Simulation summary

compound	space group	theory	result
Ca4FeNi2C5	C2/m	r2SCAN	C11 138 GPa; C12 28.0 GPa; C13 92.4 GPa; C22 176 GPa; C23 37.2 GPa; C33 114 GPa
Ba3Al2Sn2	Immm	r2SCAN	C44 18.2 GPa; C55 15.8 GPa; C66 29.5 GPa
MoNi2Ru	I-4m2	r2SCAN	C11 345 GPa; C12 236 GPa; C13 225 GPa; C33 399 GPa; C44 136 GPa; C66 181 GPa
Ge7Si9	P1	r2SCAN	C44 48.5 GPa; C55 76.6 GPa; C66 76.7 GPa; C14 0.0 GPa; C15 0.0 GPa; C16 -0.1 GPa